DFT results

the aqueous cleavage of the Ga-N bond of GaCl2(H2O)-NHGa(OH)2(H2O) (a cluster model of GaN) by water (3 further explicit waters, in pure water, hydrolysis) was studied in r2SCAN-D4/SMD//B3LYP-D4 (remark: this method missed its lab check; the change with temperature is unreliable; the metal has fewer neighbors than in many solids, so may react far more easily than its film; the metal may hold too few waters; ωB97M-V's barriers on metals are below measured ones; forms with a further bridge, which can be much lower, were left out), where its log10 of the reaction rate per bond in 1/s from the Eyring equation for pure water at 80 °C equals 5.2 and its log10 of the reaction rate per bond in 1/s from the Eyring equation for pure water at 160 °C equals 5.0.
HCl attack on a GaCl$_{2}$(H$_{2}$O)-OGa(OH)$_{2}$(H$_{2}$O) cluster representing Ga$_{2}$O$_{3}$ with Ga–O bond rupture in aqueous medium (3 further explicit waters, etchant at 1 mol/L, its parts already together, a path on which the metal first binds the new group) was studied in PBE0-D3(BJ)/SMD//B3LYP-D4 (remark: this method missed its lab check; the change with temperature is unreliable; the metal has fewer neighbors than in many solids, so may react far more easily than its film; the metal may hold too few waters; ωB97M-V's barriers on metals are below measured ones; forms with a further bridge, which can be much lower, were left out), where its log10(k$_{Eyring}$/s⁻¹) per bond at 80 °C with 1 mol/L pre-associated etchant equals 6.4.